First-principles data

OH-terminated m-HfO$_2$(-111) (terminal OH: 2.3 nm⁻², bridging OH: 2.3 nm⁻²), C atom (bonded to 2 F and C) of intact adsorbed hexafluorobutadiene, adsorption density 0.76 nm⁻²
functional: r2SCAN+rVV10
remark: a bond of the surface opens
shortest C-F bond distance: 1.31 angstrom
d$_{max}$(C–F): 1.34 angstrom
r(C-C): 1.33 angstrom
height along the surface normal, measured from the adsorbate-free slab's topmost heavy atom: 1.7 angstrom

bare α-Al2O3(0001), C atom (bonded to 2 F and 2 C; one of 4 alike) of intact adsorbed octafluorocyclobutane, coverage 0.73 per nm²
functional: r2SCAN+rVV10
shortest C-F bond distance: 1.33 angstrom
d$_{max}$(C–F): 1.34 angstrom
r(C-C): 1.57 angstrom
height along the surface normal, measured from the adsorbate-free slab's topmost heavy atom: 4.5 angstrom

clean surface of InGaZnO$_4$ in the amorphous phase, C atom (bonded to 2 F, and to O and Ga of the surface) of intact adsorbed CF2, adsorption density 0.86 nm⁻²
functional: r2SCAN+rVV10
remark: one small patch, and a learned potential made the glass; at best metastable, as a reacted form is lower; a bond of the surface opens
shortest C-F bond distance: 1.35 angstrom
d$_{max}$(C–F): 1.41 angstrom
C–O bond length to the surface: 1.35 angstrom
C–Ga bond length to the surface: 2.02 angstrom
height along the surface normal, measured from the adsorbate-free slab's topmost heavy atom: 0.0 angstrom

dimerized (100) surface of Si$_{0.5}$Ge$_{0.5}$ with (2×1) periodicity and one hydrogen atom adsorbed on each dimer atom, C atom (in C2H2F3O2; bonded to 3 F and C) of reacted CF3COOH (turned into C2H2F3O2 (with H from the slab, on Si)), adsorption density 0.82 nm⁻²
functional: r2SCAN+rVV10
remark: one random arrangement of the alloy; other products may be lower
shortest C-F bond distance: 1.34 angstrom
d$_{max}$(C–F): 1.35 angstrom
r(C-C): 1.53 angstrom
height along the surface normal, measured from the adsorbate-free slab's topmost heavy atom: 3.4 angstrom

hydroxylated (0001) surface of wurtzite ZnO with 5.6 bridging OH groups per nm², C atom (in C2F3O2; bonded to 3 F and C) of the adsorbed product of the step OH* + CF3COOH → O2CCF3* + H2O, adsorption density 0.92 nm⁻²
functional: r2SCAN+rVV10
remark: the slab has an unscreened polarization field; the product may have lower forms
shortest C-F bond distance: 1.33 angstrom
d$_{max}$(C–F): 1.36 angstrom
r(C-C): 1.55 angstrom
height along the surface normal, measured from the adsorbate-free slab's topmost heavy atom: 2.6 angstrom

bare, unpassivated NiSi(010) (space group No. 62, Pnma setting, b shortest), C atom (in C2F3O; bonded to 3 F and C) of reacted CF3COOH (split into OH (on Si) and C2F3O (on Ni and Si)), adsorption density 0.89 nm⁻²
functional: r2SCAN+rVV10
remark: the thin slab distorts; the surface is metastable, as it has a lower form; other products may be lower
shortest C-F bond distance: 1.34 angstrom
d$_{max}$(C–F): 1.36 angstrom
r(C-C): 1.50 angstrom
height along the surface normal, measured from the adsorbate-free slab's topmost heavy atom: 2.7 angstrom

clean (100)-oriented TiN surface, C atom (in C4F6; bonded to 2 F and 2 C; one of 2 alike) of reacted octafluorocyclobutane (split into C4F6 (on Ti) and 2 × F (on Ti)), adsorption density 0.86 nm⁻²
functional: r2SCAN+rVV10
remark: other products may be lower
shortest C-F bond distance: 1.35 angstrom
d$_{max}$(C–F): 1.38 angstrom
minimum C–C bond length: 1.49 angstrom
maximum C–C bond length: 1.56 angstrom
height along the surface normal, measured from the adsorbate-free slab's topmost heavy atom: 3.5 angstrom

amorphous SiO2 with 4.1 Si-CH3 per nm², C atom (in C5H2F6O2; bonded to 3 F and C; one of 2 alike) of reacted hexafluoroacetylacetone (enol) (turned into C6H5F6O2 (with CH3 from the slab, on Si)), coverage 0.69 per nm²
functional: r2SCAN+rVV10
remark: one small patch, and a learned potential made the glass; other products may be lower
shortest C-F bond distance: 1.34 angstrom
d$_{max}$(C–F): 1.35 angstrom
r(C-C): 1.51 angstrom
height along the surface normal, measured from the adsorbate-free slab's topmost heavy atom: -0.9 angstrom